the first transition state in the aqueous cleavage of the Si-N bond of Si(NH2)(OH)2-NH2 (a cluster model of silicon nitride) by HF2⁻ with NH4⁺ (3 further explicit waters, etchant at 1 mol/L, its parts already together, associative path; at this point: Si-F forms) was studied in ωB97M-V/SMD//B3LYP-D4, where its Si-N WBO (bond to leaving group) equals 0.51, its intrinsic atomic orbital (IAO) charge on the Si center equals 1.85 e, its IAO atomic charge on the departing N atom equals -0.79 e and its Wiberg index for the partially formed Si-F bond equals 0.14.